When cooperite (PtS) is calculated with r²SCANh, the calculated band gap is 1.54 eV. Experimentally, PtS (P42/mmc) has a band gap of 0.64 eV (thermal gap).